{"formula": "Bi2AmO4At", "sg": "P4/mmm", "xc": "r2SCAN meta-GGA", "volume [Å³/atom]": 19.6}
{"formula": "B2 Co5 Mg1 Sc2", "sg": "P4/mbm, tetragonal", "xc": "r2SCAN meta-GGA", "volume [Å³/atom]": 11.6}
{"formula": "Na3 S8 U1 Y3", "sg": "R-3m, rhombohedral", "xc": "r2SCAN meta-GGA", "volume [Å³/atom]": 24.4}
{"formula": "Rb3 Se8 Sm3 Zr1", "sg": "R-3m, rhombohedral", "xc": "r2SCAN+rVV10", "volume [Å³/atom]": 32.2}
{"formula": "Mg2 Pt1", "sg": "I4/mcm, tetragonal", "xc": "r2SCAN meta-GGA", "volume [Å³/atom]": 18.7}
{"formula": "Ca2AgAl7", "sg": "P4mm", "xc": "r2SCAN meta-GGA", "volume [Å³/atom]": 20.6}
{"formula": "ordered Mg0.5Hg0.5F3", "sg": "R-3, rhombohedral", "xc": "r2SCAN meta-GGA", "volume [Å³/atom]": 13.0}
{"formula": "Ac1 Cr2 Na1 O8", "sg": "I-4m2, tetragonal", "xc": "r2SCAN meta-GGA", "volume [Å³/atom]": 15.4}
{"formula": "B2 Cl8 Cs1 Li1", "sg": "R-3, rhombohedral", "xc": "r2SCAN+rVV10", "volume [Å³/atom]": 23.2}
{"formula": "Mg2 Pd3 Zn6", "sg": "P-1, triclinic", "xc": "r2SCAN meta-GGA", "volume [Å³/atom]": 14.8}
{"formula": "Au1 Ca2 Si2", "sg": "C2/m, monoclinic", "xc": "r2SCAN meta-GGA", "volume [Å³/atom]": 22.3}
{"formula": "Zn(NO3)2", "sg": "R-3", "xc": "r2SCAN meta-GGA", "volume [Å³/atom]": 11.3}